First-principles data

When neutral v_Al (next to 8 Co) in tetragonal Co3NiAl4 (#123) (32-site supercell) is calculated with r²SCAN+rVV10 (remark: doubtful), the net spin magnetisation per cell is 1.078 μB.
When neutral v_N (site 1 of 4) in rhombohedral Zr4NbCN4 (#160) (30-site supercell) is calculated with DFT (r2SCAN), the average outward displacement of the defect's nearest neighbors is 0.071 Å and the maximum host-atom displacement is 0.087 Å.